{"compound": "Ta₃SiTe₆", "space_group": "Pnma", "method": "r2SCAN+rVV10", "states at the Fermi level [per eV per atom]": 0.37}
{"compound": "VMoIr₂", "space_group": "P4/mmm", "method": "r²SCAN", "states at the Fermi level [per eV per atom]": 0.82}
{"compound": "Sc₃Pd₂PtGa₃", "space_group": "P-62m", "method": "r²SCAN", "states at the Fermi level [per eV per atom]": 0.77}
{"compound": "BaCu₂Ge₂", "space_group": "I4/mmm", "method": "r²SCAN", "states at the Fermi level [per eV per atom]": 0.37}
{"compound": "La₂Rh₄Sn₃Bi", "space_group": "P-4m2", "method": "r²SCAN", "states at the Fermi level [per eV per atom]": 0.60}
{"compound": "YMgZn₁₁", "space_group": "C2/m", "method": "r²SCAN", "states at the Fermi level [per eV per atom]": 0.19}
{"compound": "Sr3Rh4Ga2", "space_group": "C2/m", "method": "r²SCAN", "states at the Fermi level [per eV per atom]": 0.50}
{"compound": "FeCo6", "space_group": "C2/m", "method": "r²SCAN", "states at the Fermi level [per eV per atom]": 0.86}
{"compound": "Hf2Fe3Si4", "space_group": "Cmce", "method": "r²SCAN", "states at the Fermi level [per eV per atom]": 0.40}
{"compound": "Ba₃Cu₂Ag₄", "space_group": "C2/m", "method": "r²SCAN", "states at the Fermi level [per eV per atom]": 0.37}
{"compound": "Cs2RhNp2Se6", "space_group": "P-1", "method": "r2SCAN+rVV10", "states at the Fermi level [per eV per atom]": 0.23}
{"compound": "NiRhAuSn", "space_group": "F-43m", "method": "r²SCAN", "states at the Fermi level [per eV per atom]": 0.65}
{"compound": "La₄GaCBi", "space_group": "Cmcm", "method": "r²SCAN", "states at the Fermi level [per eV per atom]": 0.27}
{"compound": "Mn₄CuAlC₂", "space_group": "P-6m2", "method": "r²SCAN", "states at the Fermi level [per eV per atom]": 0.24}
{"compound": "SrAuZn₂Al", "space_group": "Imm2", "method": "r²SCAN", "states at the Fermi level [per eV per atom]": 0.49}
{"compound": "HfTi2Rh3", "space_group": "P4/mmm", "method": "r²SCAN", "states at the Fermi level [per eV per atom]": 0.74}
{"compound": "Ca3Ga2Al4", "space_group": "C2/m", "method": "r²SCAN", "states at the Fermi level [per eV per atom]": 0.30}
{"compound": "V₆CS₂", "space_group": "C2/m", "method": "r²SCAN", "states at the Fermi level [per eV per atom]": 0.64}
{"compound": "TiCoAl", "space_group": "P6₃/mmc", "method": "r²SCAN", "states at the Fermi level [per eV per atom]": 0.12}
{"compound": "La₈Ag₂Al", "space_group": "C2/m", "method": "r²SCAN", "states at the Fermi level [per eV per atom]": 0.82}
{"compound": "Ca₂AgSi", "space_group": "P2₁/m", "method": "r²SCAN", "states at the Fermi level [per eV per atom]": 0.59}
{"compound": "AsTe2", "space_group": "Pnma", "method": "r2SCAN+rVV10", "states at the Fermi level [per eV per atom]": 0.31}
{"compound": "Y2Pd9Ag", "space_group": "P4/mmm", "method": "r²SCAN", "states at the Fermi level [per eV per atom]": 0.80}
{"compound": "Pd2As", "space_group": "P-62m", "method": "r²SCAN", "states at the Fermi level [per eV per atom]": 0.54}